Simulation summary

## BaPb₂S₃ in Immm
HSE results
remark: doubtful
effective mass of electrons: 0.27 mₑ

## BaS₃Sn in R3̄c
vdW-DF-C09 results
enthalpy of formation: -1.3 eV per atom